Calculated properties

When the (001) surface of Hf3ZrO in C2/m is calculated with RPBE (remark: on (001), with the saddle 0.08 eV below the gas), the activation barrier Ea for dissociating gaseous NH₃ on the surface, calculated with the RPBE functional is 0.00 eV.

When the N₃Sc₂Ti (0 0 1) surface in I4/mmm, #139 is calculated with RPBE (remark: on (001), N next to Sc, H to N and Sc), the activation barrier Ea for dissociating gaseous NH₃ on the surface, calculated with the RPBE functional is 0.47 eV, the DFT-RPBE NH₃ dissociation barrier relative to the adsorbed molecule is 0.77 eV and the DFT-RPBE transition state energy for dissociative chemisorption of NH₃ is 0.472 eV.

When the C₂CoNd (0 1 0) surface in Cc, #9 is calculated with RPBE (remark: on (010), nearest to Co), the activation barrier Ea for dissociating gaseous NH₃ on the surface, calculated with the RPBE functional is 0.12 eV, the DFT-RPBE NH₃ dissociation barrier relative to the adsorbed molecule is 0.65 eV, the DFT-RPBE transition state energy for dissociative chemisorption of NH₃ is 0.12 eV and the RPBE energy of NH₃ fragments coadsorbed on neighboring sites is -0.62 eV.

We ran RPBE on the B₂NbTi (0 0 1) surface in Amm2, #38 (remark: on the Nb side of (001), with the saddle 0.10 eV below the gas) and found that its activation barrier Ea for dissociating gaseous NH₃ on the surface, calculated with the RPBE functional is 0.00 eV.

We ran RPBE on the κ-BMo₄Zr₉ (10-10) surface (remark: on the first side of (10−10), with the saddle 0.11 eV below the gas) and found that its activation barrier Ea for dissociating gaseous NH₃ on the surface, calculated with the RPBE functional is 0.00 eV.

We ran RPBE on the EuZn₅ (10-10) surface in P6/mmm, #191 (remark: on the EuZn side of (10−10), N next to Eu, H to Eu and Zn) and found that its activation barrier Ea for dissociating gaseous NH₃ on the surface, calculated with the RPBE functional is 0.55 eV, its DFT-RPBE NH₃ dissociation barrier relative to the adsorbed molecule is 1.08 eV, its DFT-RPBE transition state energy for dissociative chemisorption of NH₃ is 0.546 eV and its RPBE energy of NH₃ fragments coadsorbed on neighboring sites is -0.63 eV.

When the AsSc₃Te₂ (01-12) surface in R-3m, #166 is calculated with RPBE (remark: on (01−12), next to Sc), the activation barrier Ea for dissociating gaseous NH₃ on the surface, calculated with the RPBE functional is 0.71 eV, the DFT-RPBE NH₃ dissociation barrier relative to the adsorbed molecule is 1.49 eV, the DFT-RPBE transition state energy for dissociative chemisorption of NH₃ is 0.708 eV and the RPBE energy of NH₃ fragments coadsorbed on neighboring sites is -0.60 eV.

We ran RPBE on the CrB-type SiY (0 1 0) surface (remark: on (010), N next to Y, H to Si and Y) and found that its activation barrier Ea for dissociating gaseous NH₃ on the surface, calculated with the RPBE functional is 0.41 eV, its DFT-RPBE NH₃ dissociation barrier relative to the adsorbed molecule is 1.05 eV, its DFT-RPBE transition state energy for dissociative chemisorption of NH₃ is 0.405 eV and its RPBE energy of NH₃ fragments coadsorbed on neighboring sites is -0.76 eV.